crystal	space group	case	theory	wavenumber below which vibrational modes carry 50% of the heat current [cm⁻¹]	wavenumber below which vibrational modes carry 90% of the heat current [cm⁻¹]
Ga2O3	Pbcn	at 600 K	r²SCAN	90	273